Computed values

V5Mo in P-3m1 by PBEsol => lowest optical phonon at the zone centre (negative if imaginary) 184.8 cm⁻¹
ordered Zr$_{0.5}$Ti$_{0.5}$Te$_{2}$ in P2/m, monoclinic by r2SCAN-L => computed band gap 0.00 eV
GaBNAs in P$\bar{6}$m2, hexagonal, -3% equibiaxial strain in (0001), other strain components zero by LC-ωPBE => computed band gap 4.05 eV
CsPb2F5 in I4/mmm by optB86b-vdW => mean electron effective mass 0.43 m_e
NaCaCoH$_{6}$ in F$\bar{4}$3m, cubic by SCAN0 => computed band gap 5.80 eV
HfTi2In in P4/mmm by optB88-vdW => volume 19.3 Å³/atom
ZrTa$_{2}$VSi$_{2}$ in Cm, monoclinic by r2SCAN+SOC => formation energy -0.54 eV/atom
NbWCN in Amm2, orthorhombic by r²SCAN => phonon-limited resistivity at 300 K 16.4 μΩ cm
RhCu$_{2}$Ga in P4/mmm, tetragonal by PBEsol => density of states within about 0.2 eV of the Fermi level 0.228 states/eV per atom, mean Fermi velocity 6.644 10⁵ m/s
CoPdGe2Si2 in R-3m by PBEsol => computed band gap 0.00 eV
ScHfRuNi in F$\bar{4}$3m, cubic by PBEsol => elastic Debye temperature 321.1 K
VAu$_{3}$ in R$\bar{3}$m, rhombohedral by HSE06 => computed band gap 0.00 eV